Calculated properties

| crystal | space group | theory | electron effective mass m* [m_e] |
|---|---|---|---|
| rhombohedral Sc₂InBN₄ | R3m | rev-vdW-DF2 | 0.36 |
| rhombohedral In₃Al₂P₄Sb | R3m | PBEsol | 0.08 |